{"compound": "Cs3RbKI5", "space_group": "#99", "method": "G0W0 from r2SCAN (with r2SCAN's spin-orbit coupling added)", "calculated least direct gap by G0W0 with spin-orbit coupling [eV]": 5.90, "calculated excess of the least direct gap over the band gap by G0W0 with spin-orbit coupling [eV]": 0.00}
{"compound": "Rb2Cu2TiSe4", "space_group": "#21", "method": "r2SCAN+rVV10", "frequency of the strongest Raman line [cm⁻¹]": 227, "scattering efficiency of the strongest Raman line above 50 cm⁻¹ [10⁻⁹ per cm and steradian]": 1334.6, "scattering efficiency of all the Raman lines above 50 cm⁻¹, longitudinal ones aside [10⁻⁹ per cm and steradian]": 2905.1, "share of the strongest Raman line in the area of all above 50 cm⁻¹, longitudinal ones aside [%]": 46, "highest vibration at Γ, without the longitudinal shift [cm⁻¹]": 349}
{"compound": "Na2ZnPCl", "space_group": "#194", "method": "DFT-r2SCAN", "density [g/cm³]": 2.82, "energy above competing phases [meV/atom]": 8, "cohesive energy [eV/atom]": 2.83}
{"compound": "MgGaF5", "space_group": "#20", "method": "r2SCAN+rVV10", "magnetic moment [μB per atom]": 0.00}
{"compound": "K2NaGaP2", "space_group": "#72", "system": "gap: HSE06, wavelength: 589, thickness: 500", "method": "DFT-r2SCAN", "calculated Kane energy of the transition across the least direct gap [eV]": 0.03}
{"compound": "magnesium chromate(VI)", "space_group": "#63", "method": "TASK", "calculated excess of the least direct gap over the band gap in TASK [eV]": 0.10}
{"compound": "Sb2As2Se5I2", "space_group": "C2", "method": "r2SCAN+rVV10", "volume [Å³ per atom]": 30.9}
{"compound": "Mg2RhGa", "space_group": "#225", "method": "DFT-PBEsol", "density [g/cm³]": 5.79, "states at Fermi level [per eV per atom]": 0.41}
{"compound": "CsBrF2", "space_group": "P4/mmm", "method": "DFT-r2SCAN", "density [g/cm³]": 3.91, "energy above competing phases [meV/atom]": 19, "cohesive energy [eV/atom]": 2.81}
{"compound": "K2ThSb2", "space_group": "P-3m1", "method": "r2SCAN, of the electrons alone, at long wavelengths", "birefringence": 0.807, "refractive index": 3.029}
{"compound": "In4TaMoS4", "space_group": "#187", "method": "rev-vdW-DF2", "volume [Å³ per atom]": 21.9}
{"compound": "AgBa2PF2", "space_group": "#194", "method": "BEEF-vdW", "formation energy [eV per atom]": -2.38}